Calculated properties

Task: estimate the r2SCAN result for an In atom (with a share of the trapped electrons; neighbours O at 2.15, 2.16, 2.21, 2.34 and 2.50 Å; nearest metal In at 3.04 Å; 3.4 Å from the defect) at an O vacancy holding one H (charge -1; as H on metal; the missing O was bonded to 1 In, 1 Ga and 1 Zn; nearest metals Ga at 1.8 Å, Zn at 2.1 Å, In at 2.3 Å, Zn at 2.9 Å and Zn at 3.2 Å) in amorphous InGaZnO4 of low density (5.24 g/cm³) (remark: a learned potential made the glass; it may ionize in a larger cell; metals trap two of the electrons, and in HSE06 such forms are almost never as stable as charge +1).
Answer: gain ΔNs in sphere-integrated s-state occupation, referenced to the same atom in the defect-free system 0.07